{"compound": "α-cristobalite SiO2(101) slab with single (Q3) silanols at a coverage of 4.9 nm⁻²", "system": "reacted COF2 (turned into CHF2O2 (with OH from the slab, on Si)), coverage = 0.61/nm2", "method": "r2SCAN on r2SCAN+rVV10 geometries", "remark": "other products may be lower", "change in the vacuum energy level from the adsorbate-free to the adsorbate-covered surface [eV]": 0.22}